B2 HfRu (Pm-3m), +1.5% uniaxial strain along [111] | PET-MAD-S 1.6 (machine-learned potential) | minimum optical phonon frequency ω_min at the Γ point (imaginary modes negative) 147.9 cm⁻¹
trigonal Li2GeF6 (P321) | PBEsol | minimum optical phonon frequency ω_min at the Γ point (imaginary modes negative) 74.62 cm⁻¹ | one-third of the trace of the high-frequency dielectric tensor 2.125 | long-wavelength index of refraction (isotropic average) 1.458 | birefringence Δn (ne − no) -0.015
monoclinic CsTiSe2 (C2/c) | PET-OMat-S (machine-learned potential) | minimum optical phonon frequency ω_min at the Γ point (imaginary modes negative) 25.89 cm⁻¹
monoclinic Ag6Cu (C2/m) | PET-MAD-S 1.6 (machine-learned potential) | minimum optical phonon frequency ω_min at the Γ point (imaginary modes negative) 60.03 cm⁻¹